Simulation summary

compound  symmetry  system  functional  remark  result
Y-substituted rutile TiO$_{2}$ with interstitial lithium (8-f.u. supercell, 2 Y_Ti, 2 Li_i)  -  lowest arrangement found, stress-free, space group Ima2, the ideal rutile cell's axes a ≤ b  PBEsol  the same calculation in r2SCAN+rVV10 missed its lab check; functionals disagree on how polar it is; the cell is polar, so this may be a frozen ferroelectric's response; undoped rutile TiO2 comes out much too soft  frequency of the a-polarised soft phonon 95 cm-1; soft-mode wavenumber along b 95 cm-1; frequency of the c-polarised soft phonon 102 cm-1; relative weight of the soft mode in the phonon part of the permittivity (E ∥ a) 0.12; soft-mode fraction of the ionic dielectric tensor component ε$_{ion}$,bb 0.12; relative weight of the soft mode in the phonon part of the permittivity (E ∥ c) 0.48
the gas-phase reaction TaI5 + H2S → TaI4(SH) + HI  -  -  ωB97M-V//PBE0-D3(BJ)  not checked against measurements  reaction enthalpy change, ΔH$_{rxn}$ (298 K) 12.7 kJ/mol; reaction free energy at 298 K and 1 bar 11 kJ/mol; reaction free energy at 500 K and 1 bar 9 kJ/mol; reaction free energy at 700 K and 1 bar 7 kJ/mol
the reaction BH3* → BH2* + H* on Mo(110) precovered with 8.9 Cl per nm²  -  1.12 nm² cell  r2SCAN+rVV10//rev-vdW-DF2  the same calculation in rev-vdW-DF2 missed its lab check on clean surfaces' barriers; any barrier to entering the layer is left out  transition-state energy referenced to the vapor-phase reactant -1.10 eV
the C54 TiSi2(001) / 4 atomic planes of hcp Ru(0001) / C54 TiSi2(001) junction  -  listed from the bottom up, matched at 1:3:1 surface cells, strained by up to 1.4%, close-packed rows parallel, with a the shortest axis and c the longest  r2SCAN + Landauer transport  this method missed its lab check on sharp joins of pure metals; an idealized interface  resistance-area product 2.12 fΩ m²; average electron reflection coefficient 53.5 %; G/A (Landauer) 0.2527 ×10¹⁵ S/m²
Al$_{3}$Y  P6$_{3}$/mmc  missing yttrium atom  RPBE + dilute-defect thermodynamics  not checked against measurements  effective E$_{f}$ of the defect in stoichiometric material at low T 1.64 eV
amorphous TiO$_{2}$ with 4.1 OH/nm²  -  reaction O-H* + Ru(tmm)(CO)3 → O-Ru(CO)3(tmm·H)* (Ru(tmm)(CO)3 = tricarbonyl(trimethylenemethane)ruthenium) at a full inhibitor layer of pyridine (bound by pyridine + H* → C5H6N*; 1.4 per nm²), supercell area 1.46 nm², p$_{gas}$ = 10 Pa  transition-state theory on HSE06-D3(BJ)//r2SCAN+rVV10  not checked against measurements; a higher saddle may lie on the way; an unconfirmed saddle; one patch of a glass that a learned potential made; the product can fall back, so it assumes a further step that takes 1 s; the reference layer relaxed to a lower form; with estimated vibrations  log10(net TOF / s⁻¹) at 150 °C, without competing reactions -10.1; log10(net TOF / s⁻¹) at 250 °C, without competing reactions -10.9; log10(net TOF / s⁻¹) at 350 °C, without competing reactions -11.4
oxidation of the Ge–Si bond in the SiGe cluster model GeH$_{2}$(SiH$_{3}$)-SiH$_{3}$ by HOCl in aqueous solution  -  3 additional explicit water molecules, 1 M etchant, single-step oxidation  PBE0-D3(BJ)/SMD//B3LYP-D4  this method missed its lab check; ωB97M-V's barriers for Ge and SiGe are far above those from measured etch rates  overall free-energy barrier ΔG‡ (25 °C, largest climb from the reactants or any earlier minimum) 86.5 kJ/mol; per-bond log10 TST rate (rate in s⁻¹) for 1 M etchant at T = 25 °C -2.4
TiSb2  I4/mcm  r2SCAN structure  PBEsol + Boltzmann transport with a constant mean free path  the same calculation in r2SCAN missed its lab check  initial slope dρ_H/dB of the ordinary Hall resistivity for B ∥ a at 295 K (negative if electron-like) -60.0 ×10⁻¹⁰ m³/C; ordinary part of the weak-field Hall coefficient at 295 K for H//c (R$_{H}$ < 0 if electron-like) 21.0 ×10⁻¹⁰ m³/C; 295 K ordinary Hall coeff. (low field, avg. over directions, − for electrons, + for holes) -33.0 ×10⁻¹⁰ m³/C